Calculated properties

With ωB97M-V/SMD//B3LYP-D4, we obtain for the aqueous cleavage of the Zr-O bond of Zr(OH)F2-OZr(OH)3 (a cluster model of ZrO2) by HF (3 further explicit waters, etchant at 1 mol/L, a path on which the metal first binds the new group) (remark: this method missed its lab check; includes the metal's uptake of water; the metal may hold too few waters; forms with a further bridge, which can be much lower, were left out) a Gibbs energy of the product complex relative to the separated reactants (25 °C) of -103.8 kJ/mol. With r2SCAN-D4/SMD//B3LYP-D4, we obtain for the aqueous cleavage of the Ti-O bond of Ti(OH)3-OTi(OH)3 (a cluster model of TiO2) by HF2⁻ (no further explicit waters, etchant at 1 mol/L, a path on which the metal first binds the new group) (remark: this method missed its lab check; includes the metal's uptake of water; the metal may hold too few waters; with so few waters the separated reactants lie too high, so the etchant seems too reactive; forms with a further bridge, which can be much lower, were left out) a Gibbs energy of the product complex relative to the separated reactants (25 °C) of -38.2 kJ/mol. Calculations on Si-Ge bond breaking by NH2O⁻(aq) in SiGe modeled as a SiH2(OH)-GeH3 cluster (3 additional explicit water molecules, 1 M etchant, associative mechanism) with ωB97M-V/SMD//B3LYP-D4 (remark: this method missed its lab check) yield a Gibbs energy of the product complex relative to the separated reactants (25 °C) of -100.2 kJ/mol. With LC-ωPBE-D3(BJ)/SMD//B3LYP-D4, we obtain for Hf–O bond cleavage of the Hf(OH)3–OTi(OH)3 cluster (a doped/mixed HfO2 model) by HF plus H3O⁺ in water (extra explicit H2O: 3, etchant: 1 mol/L, preassociated, pathway: metal binds incoming ligand first) (remark: this method missed its lab check; includes the metal's uptake of water; the metal may hold too few waters; forms with a further bridge, which can be much lower, were left out) a Gibbs energy of the product complex relative to the separated reactants (25 °C) of -103.8 kJ/mol. With r2SCAN-D4/SMD//B3LYP-D4, we obtain for HF-mediated W–O bond scission in the WO3 model cluster WO2(OH)-OWO2OH in water (explicit solvation by 6 further H2O, 1 mol dm⁻³ etchant, mechanism in which the metal first coordinates the new ligand) (remark: this method missed its lab check; includes the metal's uptake of water; the metal may hold too few waters; forms with a further bridge, which can be much lower, were left out) a Gibbs energy of the product complex relative to the separated reactants (25 °C) of -58.4 kJ/mol. With LC-ωPBE-D3(BJ)/SMD//B3LYP-D4, we obtain for the aqueous cleavage of the Si-H bond of SiH(GeH3)(OH)-H (a cluster model of SiGe) by OH⁻ (3 further explicit waters, etchant at 1 mol/L, associative path) (remark: this method missed its lab check) a Gibbs energy of the product complex relative to the separated reactants (25 °C) of -79.1 kJ/mol. Calculations on Si-O bond breaking by HF2⁻(aq) in SiO2 modeled as a SiF3-OSi(OH)3 cluster (4 additional explicit water molecules, 1 M etchant, associative mechanism) with PBE0-D3(BJ)/SMD//B3LYP-D4 (remark: this method missed its lab check) yield a Gibbs energy of the product complex relative to the separated reactants (25 °C) of -43.8 kJ/mol. With r2SCAN-D4/SMD//B3LYP-D4, we obtain for aqueous-phase rupture of the Sn–O linkage in Sn(OH)3-OSn(OH)3, a cluster mimicking SnO2, by a pair of HF molecules (extra explicit H2O: 3, etchant: 1 mol/L, preassociated, pathway: metal binds incoming ligand first) (remark: this method missed its lab check; includes the metal's uptake of water; the metal may hold too few waters; forms with a further bridge, which can be much lower, were left out) a Gibbs energy of the product complex relative to the separated reactants (25 °C) of -145.9 kJ/mol. Calculations on the aqueous cleavage of the Si-O bond of Si(OSi(OH)3)2F-OSi(OH)3 (a cluster model of SiO2) by water (helped by H3PO4) (3 further explicit waters, etchant at 1 mol/L, associative path) with ωB97M-V/C-PCM//B3LYP-D4 (remark: this method missed its lab check) yield a Gibbs energy of the product complex relative to the separated reactants (25 °C) of 35.4 kJ/mol. Calculations on Si-N bond breaking by H2O at the SiF2-NH site of the silicon nitride ring model SiF2NH(SiH2NH) in water (3 additional explicit water molecules, pure water, associative mechanism) with ωB97M-V/C-PCM//B3LYP-D4 (remark: this method missed its lab check) yield a Gibbs energy of the product complex relative to the separated reactants (25 °C) of -114.8 kJ/mol. Calculations on the aqueous cleavage of the Si-N bond of Si(NH2)2(OH)-NHSiH3 (a cluster model of silicon nitride) by HF (no further explicit waters, etchant at 1 mol/L, associative path) with PBE0-D3(BJ)/SMD//B3LYP-D4 (remark: this method missed its lab check) yield a Gibbs energy of the product complex relative to the separated reactants (25 °C) of -65.8 kJ/mol. With PBE0-D3(BJ)/SMD//B3LYP-D4, we obtain for the aqueous cleavage of the Zn-O bond of Zn(OH)(H2O)2-OGa(OH)2(H2O) (a cluster model of an oxide of In, Ga, Zn or Sn, such as IGZO or ITO) by water (hydrolytic cleavage in neat water with 3 additional explicit waters) (remark: this method missed its lab check; includes the metal's uptake of water; the metal may hold too few waters; forms with a further bridge, which can be much lower, were left out) a Gibbs energy of the product complex relative to the separated reactants (25 °C) of 2.7 kJ/mol. With ωB97M-V/C-PCM//B3LYP-D4, we obtain for Ta-O bond breaking by HF(aq) plus H3O⁺(aq) in Ta2O5 modeled as a TaO(OH)2-OTaO(OH)2 cluster (extra explicit H2O: 3, etchant: 1 mol/L, preassociated, pathway: metal binds incoming ligand first) (remark: this method missed its lab check; includes the metal's uptake of water; the metal may hold too few waters; forms with a further bridge, which can be much lower, were left out) a Gibbs energy of the product complex relative to the separated reactants (25 °C) of -177.9 kJ/mol. Calculations on the silicon nitride wet-etch step in which H2O cleaves the Si-N bond of the model cluster Si(OH)3-NHSi(NH2)3 in aqueous solution (3 additional explicit water molecules, pure water, associative mechanism) with LC-ωPBE-D3(BJ)/SMD//B3LYP-D4 (remark: this method missed its lab check) yield a Gibbs energy of the product complex relative to the separated reactants (25 °C) of -19.9 kJ/mol. With r2SCAN-D4/SMD//B3LYP-D4, we obtain for the aqueous cleavage of the Si-O bond of SiF3-OSi(OH)3 (a cluster model of SiO2) by acetic acid (3 further explicit waters, etchant at 1 mol/L, associative path) (remark: this method missed its lab check) a Gibbs energy of the product complex relative to the separated reactants (25 °C) of 25.2 kJ/mol. With PBE0-D3(BJ)/SMD//B3LYP-D4, we obtain for the aqueous cleavage of the Ti-N bond of Ti(OH)3-NHTi(OH)3 (a cluster model of the oxidised surface of a nitride of Ti) by two HF (3 further explicit waters, etchant at 1 mol/L, its parts already together, a path on which the metal first binds the new group) (remark: this method missed its lab check; includes the metal's uptake of water; the metal may hold too few waters; forms with a further bridge, which can be much lower, were left out) a Gibbs energy of the product complex relative to the separated reactants (25 °C) of -147.8 kJ/mol. Calculations on the aqueous cleavage of the Si-Ge bond of Si(GeH3)(OH)2-GeH3 (a cluster model of SiGe) by F⁻ (2 further explicit waters, etchant at 1 mol/L, associative path) with ωB97M-V/SMD//B3LYP-D4 (remark: this method missed its lab check) yield a Gibbs energy of the product complex relative to the separated reactants (25 °C) of -77.6 kJ/mol. With LC-ωPBE-D3(BJ)/SMD//B3LYP-D4, we obtain for the Si-N cleavage reaction in silicon nitride wet etching by aqueous HF2⁻ (model cluster Si(OH)3-NHSiH3) (4 additional explicit water molecules, 1 M etchant, associative mechanism) (remark: this method missed its lab check) a Gibbs energy of the product complex relative to the separated reactants (25 °C) of -30.2 kJ/mol. With r2SCAN-D4/SMD//B3LYP-D4, we obtain for In-O bond breaking by HF(aq) plus H3O⁺(aq) in In2O3 modeled as an InF2(H2O)-OIn(OH)2(H2O) cluster (extra explicit H2O: 3, etchant: 1 mol/L, preassociated, pathway: metal binds incoming ligand first) (remark: this method missed its lab check; includes the metal's uptake of water; the metal may hold too few waters; forms with a further bridge, which can be much lower, were left out) a Gibbs energy of the product complex relative to the separated reactants (25 °C) of -137.0 kJ/mol. Calculations on aqueous F⁻-induced Si–Si bond cleavage in SiH3–SiH3, a cluster model for silicon (2 additional explicit water molecules, 1 M etchant, associative mechanism) with r2SCAN-D4/SMD//B3LYP-D4 (remark: this method missed its lab check) yield a Gibbs energy of the product complex relative to the separated reactants (25 °C) of -39.3 kJ/mol. Calculations on B-N bond hydrolysis of B(NH2)(OH)-NHB(NH2)2 (BN cluster model) in water with H3PO4 assistance (3 additional explicit water molecules, 1 M etchant, associative mechanism) with r2SCAN-D4/SMD//B3LYP-D4 (remark: this method missed its lab check) yield a Gibbs energy of the product complex relative to the separated reactants (25 °C) of -65.0 kJ/mol. With r2SCAN-D4/SMD//B3LYP-D4, we obtain for the aqueous cleavage of the Ga-O bond of Ga(OH)2(H2O)-OSn(OH)3 (a cluster model of an oxide of In, Ga, Zn or Sn, such as IGZO or ITO) by oxalic acid (explicit solvation by 3 further H2O, 1 mol dm⁻³ etchant, mechanism in which the metal first coordinates the new ligand) (remark: this method missed its lab check; includes the metal's uptake of water; the metal may hold too few waters; forms with a further bridge, which can be much lower, were left out) a Gibbs energy of the product complex relative to the separated reactants (25 °C) of -134.3 kJ/mol. Calculations on the cleavage of the Si–Si bond in the Si cluster model SiHF2-SiH3 by aqueous NH2O⁻ (3 additional explicit water molecules, 1 M etchant, associative mechanism) with DLPNO-CCSD(T)/CBS//B3LYP-D4 plus ωB97M-V/SMD solvation (remark: this method missed its lab check) yield a Gibbs energy of the product complex relative to the separated reactants (25 °C) of -165.0 kJ/mol. With LC-ωPBE-D3(BJ)/SMD//B3LYP-D4, we obtain for HF-mediated Si–O bond scission in the SiO2 model cluster Si(OH)2F-OSi(OH)3 in water (6 additional explicit water molecules, 1 M etchant, associative mechanism) (remark: this method missed its lab check) a Gibbs energy of the product complex relative to the separated reactants (25 °C) of 20.1 kJ/mol.